Task: estimate the HSE06 result for C$_{8}$H$_{32}$B$_{6}$CrO$_{2}$ [P2$_{1}$/c] (at a pressure of 6 GPa) (remark: not the ground state; doubtful: the run may have ended in a false, metastable or unconverged electronic or spin state).
Answer: mean electron mass 7.88 electron masses

Task: estimate the r²SCAN result for Tl3SeO3F3 [R3m] (remark: doubtful: two programs disagree under PBEsol).
Answer: lattice constant c 16.83 Å